Calculated properties

| Compound | Case | Functional | Remark | Result |
|---|---|---|---|---|
| diamond (Fd-3m) with Ge on 0.781% of the C sites (1.4×10²¹ cm⁻³) | periodic array of neutral dopants, at the undoped r2SCAN lattice, no spin-orbit coupling | HSE06 on r2SCAN geometries | not checked against measurements | dopant scattering potential for electrons (rms matrix element times cell volume, between states 0.88 Å⁻¹ apart and 0.00 eV from the band edge) 14 eV Å³ |
| InAlP₂ in space group P-4m2 doped to 1.4×10²¹ cm⁻³ with S on the P sublattice (6.25% of sites) | ordered alloy, periodically repeated neutral dopants, lattice constants fixed at the undoped r2SCAN values, no SOC | TASK on r2SCAN geometries | not checked against measurements | dopant scattering potential for electrons (rms matrix element times cell volume, between states 1.11 Å⁻¹ apart and 0.14 eV from the band edge) 65 eV Å³ |
| GaN (space group P63mc) doped with 1.2×10²¹ cm⁻³ P (2.78% of the N sublattice) | periodically doped with neutral impurities, r2SCAN cell parameters from before doping, excluding SOC | DFT-r2SCAN | not checked against measurements | dopant scattering potential for electrons (rms matrix element times cell volume, between states 0.61 Å⁻¹ apart and 1.21 eV from the band edge) 22 eV Å³ |
| silicon (space group Fd-3m) substitutionally doped with oxygen to 7.7×10²⁰ atoms/cm³ (1.56 atomic percent) | periodic dopants (q = 0, site sym. mm2), undoped r2SCAN cell, w/o SOC | DFT-r2SCAN | not checked against measurements | dopant scattering potential for electrons (rms matrix element times cell volume, between states 0.58 Å⁻¹ apart and 0.04 eV from the band edge) 24 eV Å³ |